Computed values

compound & case & functional & remark & thermochemical threshold energy at 0 K [eV] \\
\hline
gas-phase dissociative ionization e⁻ + RhCp(NCMe) → RhCp⁺ + MeCN + 2 e⁻ & NCMe: acetonitrile & ωB97M-V//ωB97X-D3(BJ) & not checked against measurements & 7.88 \\
gas-phase dissociative electron attachment e⁻ + CuF(hfac) → CuF⁻ + hfac & hfac: hexafluoroacetylacetonato & ωB97M-V//ωB97X-D3(BJ) & not checked against measurements & 2.00 \\
gas-phase dissociative electron attachment e⁻ + Y(NH2)(NMe2)2 → Y(NMe2)2 + NH2⁻ & - & ωB97M-V//ωB97X-D3(BJ) & not checked against measurements & 3.55 \\
gas-phase dissociative electron attachment e⁻ + La(vinyl)3 → La(vinyl)2 + C2H3⁻ & - & ωB97M-V//ωB97X-D3(BJ) & not checked against measurements & 2.75 \\
gas-phase dissociative electron attachment e⁻ + Ti(NMe2)3(O2CH) → Ti(NMe2)3 + O2CH⁻ & - & PBE0-D3(BJ)//ωB97X-D3(BJ) & not checked against measurements & 1.45 \\
gas-phase dissociative ionization e⁻ + MnEt(CO)4 → MnEt(CO)3 + CO⁺ + 2 e⁻ & - & ωB97M-V//ωB97X-D3(BJ) & not checked against measurements & 15.56 \\
electron-impact ion-pair formation SiCl$_2$(THF) → SiCl(THF)⁺ + Cl⁻ in the gas phase & thf: tetrahydrofuran & CCSD(T)//ωB97X-D3(BJ) & not checked against measurements & 6.48 \\
gas-phase dissociative ionization e⁻ + RuH(iPr-amd)(CO)2 → RuH(CO)2 + iPr-amd⁺ (rearranged) + 2 e⁻ & iPr-amd: N,N'-diisopropylacetamidinato & PBE0-D3(BJ)//ωB97X-D3(BJ) & not checked against measurements & 9.76 \\
gas-phase dissociative electron attachment e⁻ + Pt(OH)(hfac) → Pt(hfac) + OH⁻ & hfac: hexafluoroacetylacetonato & ωB97M-V//ωB97X-D3(BJ) & not checked against measurements & 1.67 \\
gas-phase dissociative electron attachment e⁻ + CrO2(OiPr)2 → CrO2(OiPr) + OiPr⁻ & - & PBE0-D3(BJ)//ωB97X-D3(BJ) & not checked against measurements; the double hybrid and the other functionals disagree & 1.36 \\
gas-phase dissociative ionization e⁻ + AlCl2(iPr-amd) → AlCl2 + iPr-amd⁺ (rearranged) + 2 e⁻ & iPr-amd: N,N'-diisopropylacetamidinato & ωB97M-V//ωB97X-D3(BJ) & not checked against measurements & 11.03 \\
gas-phase dissociative electron attachment e⁻ + W(CO)5(PMe3) → W(CO)5⁻ + PMe3 & - & B2GP-PLYP-D3(BJ)//ωB97X-D3(BJ) & not checked against measurements & 0.40 \\